DFT results

VWBC (Pmm2), 2 + 2 superlattice
functional: GGA-PBEsol
volume: 10.2 Å³/atom

zirconium cobalt nickel germanide Zr2CoNiGe2 (Pmc21, no. 26), superlattice with 1/1 periodicity
functional: SevenNet-0 (machine-learned potential)
volume: 15.8 Å³/atom

Cu2C2N2SeS (P3m1), 1 + 1 superlattice
functional: WC
remark: doubtful: it includes the strain energy of another functional's geometry
formation energy: 0.26 eV/atom

Na2SrSeS (P-3m1, no. 164), superlattice with 4/4 periodicity
functional: GGA-PBEsol
volume: 25.6 Å³/atom

Co (Fm-3m)
functional: TM
net magnetic moment: 1.69 μB/atom
experiment: saturation moment per atom 1.7 μB (close-packed cubic)

intermetallic CoNiPt2 (Pmmm, no. 47), superlattice with 2/2 periodicity
functional: GGA-PBEsol
density: 16.37 g/cm³
mean distance to the nearest neighbour: 2.611 Å
lattice constant a: 2.669 Å
lattice constant b: 3.615 Å
lattice constant c: 10.68 Å
mean distance from Ni to its 12 nearest neighbours: 2.633 Å

MgCdGe2P4 (R3m), 1 + 1 superlattice
functional: PET-MAD-S 1.6 (machine-learned potential)
shear modulus (Hill average): 24.34 GPa
Young's modulus (Hill average): 64.33 GPa
elastic constant C11: 90.20 GPa
elastic constant C12: 47.78 GPa
elastic constant C13: 36.74 GPa
elastic constant C33: 119.4 GPa

ordered SnZnTe0.5S0.5Se (P3m1, no. 156), superlattice with 2/2 periodicity
functional: r2SCAN+rVV10
density: 5.144 g/cm³
mean distance to the nearest neighbour: 2.568 Å
lattice constant a: 3.997 Å
lattice constant c: 32.01 Å
mean distance from S to its 3 nearest neighbours: 2.327 Å
mean distance from Te to its 3 nearest neighbours: 2.514 Å

intermetallic Y2Fe2In (Cmmm, no. 65)
functional: WC
calculated band gap: 0.00 eV

NpO2F2, two-dimensional crystal, bilayer, parallel stacking, O over O
functional: rev-vdW-DF2
largest spin moment on one atom: 1.089 μB
binding energy of the two layers: 0.043 J/m²

intermetallic Pd5Pt5Ru2 (Pmma, no. 51), superlattice with 2/2 periodicity
functional: r²SCAN
volume: 14.9 Å³/atom

intermetallic La2AgAuIn6 (P4mm, no. 99), superlattice with 2/2 periodicity
functional: r²SCAN
density: 8.270 g/cm³
mean distance to the nearest neighbour: 2.859 Å
lattice constant a: 4.582 Å
lattice constant c: 24.32 Å
mean distance from Au to its 5 nearest neighbours: 2.749 Å
mean distance from Ag to its 5 nearest neighbours: 2.750 Å

ordered Mg0.5Cd0.5Y3Al2 (P4/mmm, no. 123), superlattice with 1/1 periodicity
functional: GGA-PBEsol
calculated band gap: 0.00 eV

HfFeIr2Co2Ga2 (P-4m2, no. 115)
functional: r2SCAN-L
remark: doubtful: it includes the strain energy of another functional's geometry
formation energy: -0.44 eV/atom

Ti2W4MnCo (P-4m2), 1 + 1 superlattice
functional: vdW-DF2
remark: doubtful: it includes the strain energy of another functional's geometry
formation energy: -0.02 eV/atom

intermetallic TaMoRhCu5 (Cm, no. 8), superlattice with 2/2 periodicity
functional: PET-OMat-S (machine-learned potential)
volume: 13.5 Å³/atom

intermetallic AgCu (R-3m, no. 166)
functional: EAM (force field)
shear modulus (Hill average): 34.32 GPa
Young's modulus (Hill average): 93.60 GPa
elastic constant C11: 175.0 GPa
elastic constant C12: 88.96 GPa
elastic constant C13: 80.75 GPa
elastic constant C33: 179.3 GPa

intermetallic Ir2Co3 (I4/mmm, no. 139)
functional: GGA-PBEsol
formation energy: 0.05 eV/atom

Mg2RuAg (P4/mmm)
functional: PET-OMAD-S (machine-learned potential)
volume: 15.8 Å³/atom

ordered TaMo0.5W0.5N (P21/m, no. 11), superlattice with 2/2 periodicity
functional: MS2
density of states within about 0.4 eV of the Fermi level: 0.261 states/eV per atom

barium copper silver antimonide Ba2CuAgSb2 (P-3m1, no. 164), superlattice with 2/2 periodicity
functional: r²SCAN
density: 6.228 g/cm³
mean distance to the nearest neighbour: 3.029 Å
lattice constant a: 4.745 Å
lattice constant c: 18.86 Å
mean distance from Cu to its 3 nearest neighbours: 2.740 Å
mean distance from Ag to its 3 nearest neighbours: 2.740 Å

Cs2AuCuTeSe (C2/m, no. 12), superlattice with 2/2 periodicity
functional: r2SCAN+D4
remark: doubtful
hole mass (harmonic mean over directions): 0.465 m_e

intermetallic WNi2 (Cmcm, no. 63)
functional: PBEsol+DMFT
largest lasting moment of a d shell in the paramagnet: 0.064 μB
largest instantaneous moment of a d shell: 1.057 μB
mass enhancement of the quasiparticles: 1.224

molybdenum aluminum ruthenium nitride Mo4AlRuN2 (P-6m2, no. 187), superlattice with 1/1 periodicity
functional: PET-MAD-S 1.6 (machine-learned potential)
elastic constant C44: 83.79 GPa
Poisson's ratio (Hill average): 0.294
longitudinal speed of sound in a polycrystal: 6.555 km/s
transverse speed of sound in a polycrystal: 3.540 km/s
elastic Debye temperature: 507.1 K